Relaxed structures from a DFT study of the recoil ejection of Br from the surface of initially bare Mo(110), then modified (added Br: 1.2 per nm²)

They can include metastable forms, forms that only their symmetry keeps from distorting, and reference structures, such as a clean host or a free molecule. Many lattices were held, and may come from another functional. Learned potentials proposed many of the starting structures, and made any amorphous part.

A slab (1 Br and 60 Mo atoms), relaxed in r2SCAN with the first 24 atoms held:
61
Lattice="10.4275 0 0 -3.7918 8.0437 0 0 0 24.9" pbc="T T F"
Mo 1.422 0.67 2
Mo 6.636 0.67 2
Mo -0.948 2.011 2
Mo 4.266 2.011 2
Mo 1.896 3.352 2
Mo 7.11 3.352 2
Mo -0.474 4.692 2
Mo 4.74 4.692 2
Mo -2.844 6.033 2
Mo 2.37 6.033 2
Mo 0 7.373 2
Mo 5.214 7.373 2
Mo 0 0 4.223
Mo 5.214 0 4.223
Mo 2.844 1.341 4.223
Mo 8.058 1.341 4.223
Mo 0.474 2.681 4.223
Mo 5.688 2.681 4.223
Mo -1.896 4.022 4.223
Mo 3.318 4.022 4.223
Mo 0.948 5.363 4.223
Mo 6.162 5.363 4.223
Mo -1.422 6.703 4.223
Mo 3.792 6.703 4.223
Mo 1.422 0.674 6.447
Mo 6.634 0.673 6.445
Mo -0.948 2.01 6.442
Mo 1.895 3.354 6.442
Mo -0.475 4.694 6.446
Mo 4.743 4.688 6.449
Mo -2.845 6.033 6.446
Mo 0.001 7.374 6.442
Mo 5.213 7.372 6.449
Mo 4.266 2.011 6.454
Mo 7.109 3.351 6.454
Mo 2.372 6.033 6.45
Mo 5.207 0.002 8.692
Mo 10.423 0.003 8.68
Mo 2.829 1.324 8.669
Mo 8.062 1.345 8.692
Mo 0.476 2.685 8.683
Mo 5.686 2.683 8.704
Mo -1.874 4.02 8.669
Mo 3.321 4.016 8.707
Mo 0.95 5.367 8.678
Mo 6.167 5.356 8.703
Mo -1.424 6.703 8.686
Mo 3.793 6.701 8.679
Mo 6.664 0.605 10.799
Mo 1.429 0.682 10.783
Mo 4.28 1.981 10.822
Mo 9.464 2.019 10.806
Mo 7.129 3.317 10.827
Mo 1.891 3.353 10.783
Mo -0.486 4.693 10.781
Mo 4.707 4.758 10.844
Mo -2.84 6.043 10.778
Mo 2.372 6.026 10.811
Mo 0.004 7.382 10.805
Mo 5.218 7.371 10.808
Br 5.411 3.276 12.934
